monoclinic KTlMn2Cl6 in C2/c, no. 15 by r²SCAN+U+rVV10 → calculated band gap 4.7 eV
Pd2HfIn in Fm-3m by r2SCAN → electrons per atom (filled shells, Pd 4d) 9.2, band centre from the Fermi level (filled shells, Pd 4d) -3.70 eV, electrons per atom (filled shells, Hf 5d) 2.8, band centre from the Fermi level (filled shells, Hf 5d) -2.94 eV, electrons per atom (filled shells, In 5s) 1.1, band centre from the Fermi level (filled shells, In 5s) -6.58 eV
tetragonal La2RhPt3P4 in P-4m2, no. 115 by r2SCAN → mean Bader basin volume (La) 19.8 Å³, mean Bader basin volume (Rh) 17.4 Å³, mean Bader basin volume (Pt) 19.6 Å³, mean Bader basin volume (P) 15.5 Å³
hexagonal Ca5Ga2Al3Sn in P-6m2, no. 187 by r2SCAN → quadrupole coupling size (Al) 1.09 MHz, highest NQR line (Al) 0.293 MHz, field gradient Vzz (Sn) 2.27 ×10²¹ V/m², field gradient's asymmetry (Sn) 0.00